DFT results

trigonal BiSnIn2Cu (P3m1) | DFT-HSE06 | wavenumber of the lowest-lying optical phonon at the Brillouin zone centre (negative if imaginary): 47.90 1/cm
orthorhombic LaGaO3 (Pnma) | PET-MAD-S 1.6 (machine-learned potential) | wavenumber of the lowest-lying optical phonon at the Brillouin zone centre (negative if imaginary): 53.96 1/cm
rhombohedral ZnFeLa2O6 (R-3), at 20 gigapascals | DFT-PBEsol | wavenumber of the lowest-lying optical phonon at the Brillouin zone centre (negative if imaginary): 77.45 1/cm
scheelite NbLuO4 (I41/a), -0.5% biaxial strain parallel to (001) | DFT-PBEsol | wavenumber of the lowest-lying optical phonon at the Brillouin zone centre (negative if imaginary): 97.13 1/cm | mean clamped-ion dielectric constant: 5.055 | long-wavelength refractive index n∞ averaged over polarisation directions: 2.248 | double refraction (ne − no): -0.073
tetragonal GaTi2Sb3 (P-4m2), same cell size and shape as Zr2GaSb3 | PET-OMAD-S (machine-learned potential) | wavenumber of the lowest-lying optical phonon at the Brillouin zone centre (negative if imaginary): 40.29 1/cm
cubic Ni2GeO4 (Fd-3m), at 12 gigapascals | DFT-HSE06 | wavenumber of the lowest-lying optical phonon at the Brillouin zone centre (negative if imaginary): 175.7 1/cm
TiCu (Pmma) | MACE-MPA-0 (machine-learned potential) | wavenumber of the lowest-lying optical phonon at the Brillouin zone centre (negative if imaginary): 86.09 1/cm
orthorhombic TiZrHf2O8 (Cmm2), +2.4% biaxial strain in (001), no Poisson relaxation | DFT-PBEsol | wavenumber of the lowest-lying optical phonon at the Brillouin zone centre (negative if imaginary): -37.60 1/cm | mean clamped-ion dielectric constant: 5.540 | long-wavelength refractive index n∞ averaged over polarisation directions: 2.354
BaSrGa2Sn2 (P4mm) | SevenNet-0 (machine-learned potential) | wavenumber of the lowest-lying optical phonon at the Brillouin zone centre (negative if imaginary): 20.13 1/cm
rhombohedral ZnPt3CaSr (R3m) | DFT-PBEsol | wavenumber of the lowest-lying optical phonon at the Brillouin zone centre (negative if imaginary): 75.56 1/cm
monoclinic CuZnBa4O6 (C2/m) | DFT-PBEsol | wavenumber of the lowest-lying optical phonon at the Brillouin zone centre (negative if imaginary): 72.11 1/cm
B20 RuGe, +1.5% biaxial strain parallel to (111) | DFT-r2SCAN | wavenumber of the lowest-lying optical phonon at the Brillouin zone centre (negative if imaginary): 118.1 1/cm | mean κ_lat (T = 300 K): 8.005 W m⁻¹ K⁻¹ | κ_lat ⊥ c at 300 K: 7.933 W m⁻¹ K⁻¹ | phonon thermal conductivity along the c-axis at 300 K: 8.149 W m⁻¹ K⁻¹ | directionally averaged lattice thermal conductivity at 300 K without isotope scattering: 8.273 W m⁻¹ K⁻¹
tetragonal Zr2Ge (I4/mcm) | MACE-MPA-0 (machine-learned potential) | wavenumber of the lowest-lying optical phonon at the Brillouin zone centre (negative if imaginary): 103.1 1/cm
rhombohedral WCd2MgO6 (R3), at 5 gigapascals | DFT-PBEsol | wavenumber of the lowest-lying optical phonon at the Brillouin zone centre (negative if imaginary): 11.67 1/cm | mean clamped-ion dielectric constant: 5.585 | long-wavelength refractive index n∞ averaged over polarisation directions: 2.363 | double refraction (ne − no): -0.026
orthorhombic Pt2Rh (Immm) | DFT-r2SCAN | wavenumber of the lowest-lying optical phonon at the Brillouin zone centre (negative if imaginary): 107.5 1/cm
hexagonal Al2Ge (P63/mmc) | PBEsol+D3 | wavenumber of the lowest-lying optical phonon at the Brillouin zone centre (negative if imaginary): 37.20 1/cm